Within DFT-r2SCAN, Li2Ca2IF5 [P4/nmm] is found to have a formation enthalpy of -3.42 eV atom⁻¹.

Within DFT-r2SCAN, orthorhombic Ca3La3RuPd5Sn3 [Amm2] is found to have a formation enthalpy of -0.74 eV atom⁻¹.

Within DFT-r2SCAN, tetragonal Mg3MoO4(SO4)2 [I41/amd] is found to have a formation enthalpy of -2.14 eV atom⁻¹.

Within DFT-r2SCAN, Rh5AgSn2 [C2/m] is found to have a formation enthalpy of -0.22 eV atom⁻¹.

Within r²SCAN+U, triclinic Ba5VMo4O20 [P-1] is found to have a formation enthalpy of -2.63 eV atom⁻¹.

tetragonal CuNiVO4 [P4122] was studied in r²SCAN+U, where its formation enthalpy equals -1.62 eV atom⁻¹.

Ti2InN [R-3m] was studied in DFT-r2SCAN, where its formation enthalpy equals -1.08 eV atom⁻¹.

cubic Cs2NaYH6 [Fm-3m] was studied in PBE0, where its formation enthalpy equals -0.34 eV atom⁻¹.

orthorhombic Ti3S [Cmcm] was studied in DFT-r2SCAN, where its formation enthalpy equals -0.92 eV atom⁻¹.

Within r²SCAN+rVV10, orthorhombic CuInSiS4 [Cmcm] is found to have a formation enthalpy of -0.61 eV atom⁻¹.

Within DFT-r2SCAN, monoclinic Ra2P2S6 [P21/c] is found to have a formation enthalpy of -1.36 eV atom⁻¹.

Within DFT-r2SCAN, Hf5CN4 [I4/m] is found to have a formation enthalpy of -1.80 eV atom⁻¹.

Within DFT-r2SCAN, monoclinic barium hexaselenohypodiphosphate (Ba2P2Se6) [P21/c] is found to have a formation enthalpy of -1.21 eV atom⁻¹.

monoclinic Sr2CaWO6 [P21/c] was studied in PBE0, where its formation enthalpy equals -2.86 eV atom⁻¹.

Within r²SCAN+rVV10, rhombohedral K3Rh9In3Sn8 [R-3m] is found to have a formation enthalpy of -0.41 eV atom⁻¹.

Within HSEsol, tetragonal BiCu16Ga8Al7Te32 [P-4] is found to have a formation enthalpy of -0.41 eV atom⁻¹.

orthorhombic Cu24Al7Sn [Imm2] was studied in DFT-r2SCAN, where its formation enthalpy equals -0.17 eV atom⁻¹.

rhombohedral SbB3S6 [R3] was studied in r²SCAN+rVV10, where its formation enthalpy equals -0.36 eV atom⁻¹.

triclinic LaBi12Sc11O36 [P1] was studied in DFT-r2SCAN, where its formation enthalpy equals -2.53 eV atom⁻¹.

Within DFT-HSE06, Cu2MgTiO4 [C2/m] is found to have a formation enthalpy of -2.10 eV atom⁻¹.

Within DFT-r2SCAN, tetragonal InPS4 [I-4] is found to have a formation enthalpy of -0.49 eV atom⁻¹.

Within r²SCAN+D4, Ga9Sb7Se9 [P3m1] is found to have a formation enthalpy of -0.44 eV atom⁻¹.

Within DFT-r2SCAN, hexagonal Hf3ZnC2 [P63/mmc] is found to have a formation enthalpy of -0.80 eV atom⁻¹.

Mg3W4Se4S4Cl6 [P1] was studied in r²SCAN+rVV10, where its formation enthalpy equals -1.37 eV atom⁻¹.